{"formula": "HfZrO4", "sg": "Pc", "case": "(C_O + Al_Hf) complex, polar orthorhombic phase, Hf and Zr in alternate (001) planes, charge 0, spin 1/2, on the O site with 2 Hf and 1 Zr at a mean 2.11 Å, about C1 symmetry, nucleus: Zr with 7 O at 2.03 to 2.78 Å and 1 C at 2.31 Å, 2.31 Å from the atom with the most spin", "xc": "DD-PBE0 on HSE06 geometries", "quadrupole coupling eQVzz/h of ⁹¹Zr [MHz]": 23.9, "net spin on the atom (in its Voronoi cell) [electrons]": 0.002}